Simulation summary

Q: What does GGA-PBEsol give for Sc2InAlN4 (P3m1) (remark: without LO-TO splitting)?
A: The highest Γ-point phonon frequency is 731 cm-1.

Task: estimate the GGA-PBEsol result for Al4NAs2P (R3m).
Answer: E_form -0.4 eV per atom